We ran r²SCAN+rVV10 on Im-3m W(100) on Im-3m Ta(100), fit 4 and found that its work of interfacial separation is 7.89 J/m^2, its shortest film–substrate distance is 2.81 Å and its contact potential difference is 0.172 eV.
We ran r²SCAN+rVV10 on cubic CdTe(110) on top of cubic Li2AgSb(110) and found that its work of interfacial separation is 0.955 J/m^2, its shortest film–substrate distance is 2.79 Å and its interfacial dipole energy is -0.0849 eV.
When cubic NaCl(100) on top of tetragonal AlInP2(001) [zincblende (100)] is calculated with r²SCAN+rVV10, the work of interfacial separation is 0.527 J/m^2, the shortest film–substrate distance is 2.94 Å and the interfacial dipole energy is -1.29 eV.
When cubic BaF2(111) on top of corundum-type Mg4Nb2O9(0001) is calculated with r²SCAN+rVV10, the work of interfacial separation is 0.800 J/m^2, the shortest film–substrate distance is 1.94 Å and the interfacial dipole energy is -0.624 eV.